three-coordinated Si defect (2 × Si, 1 × O neighbors) near the interface of Si(001) with Al2O3, 0.6 Å into the Si from interface 2, the lower (001) face of Si against Al2O3, total charge +1, reaction: Si-H + H on an anion → bare Si + H2 / HSE06 (remark: one path at one site in one model; this method missed its lab check) / relative energy of the transition state (zero: isolated neutral dangling bond + gaseous H2 + hole at the top of the Si valence band): 0.04 eV / energy of the final state with respect to the bare neutral dangling bond, a free H2 molecule and a hole at the silicon valence band maximum: -0.25 eV
a Si dangling bond (backed by three Si) near the interface of HfO2/SiO2 on Si(001), 0.4 Å into the Si from interface 1, the upper (001) face of Si against SiO2, total charge +1, reaction: Si-H + H on an anion → bare Si + H2 / HISS (remark: one path at one site in one model; the same calculation in HSE06 missed its lab check) / relative energy of the transition state (zero: isolated neutral dangling bond + gaseous H2 + hole at the top of the Si valence band): 0.72 eV
dangling bond on a silicon atom with two nitrogen and one oxygen nearest neighbors, in the vicinity of the Si2N2O/Si(001) interface, 3.4 Å into the amorphous Si2N2O from interface 2, total charge +1, reaction: Si-H + H on an anion → bare Si + H2 / r2SCAN (remark: one path at one site in one model; the bonds that change differ from those named; not checked against measurements) / relative energy of the transition state (zero: isolated neutral dangling bond + gaseous H2 + hole at the top of the Si valence band): 0.10 eV / energy of the final state with respect to the bare neutral dangling bond, a free H2 molecule and a hole at the silicon valence band maximum: -0.63 eV
Si4O5N2/Si(001), Si dangling bond (backed by three Si, a centre of the Pb family) near the interface, 0.9 Å into the Si from interface 1, total charge +1, reaction: among the atoms of Si-H + H in a bond of the channel, a step that breaks Si-H and Si-H and forms Si-Si and H-H / HISS (remark: one path at one site in one model; a more direct path may be much lower; the H2 is bound to the site; the same calculation in HSE06 missed its lab check) / relative energy of the transition state (zero: isolated neutral dangling bond + gaseous H2 + hole at the top of the Si valence band): 0.35 eV